Within DFT (PBE), GeSiCSn in P3m1 is found to have a unit cell dimension a of 3.750 Å, a lattice constant c of 6.244 Å, a density of 5.055 g/cm^3, an average distance from each atom to its closest neighbor of 2.120 Å, a minimum first-shell distance around C of 1.920 Å and a largest C–ligand distance in the first coordination shell of 1.920 Å. Within SevenNet-l3i5 (machine-learned potential), MgMnTe2 in Cm, no. 8 is found to have a volume of 33.5 Å3/atom.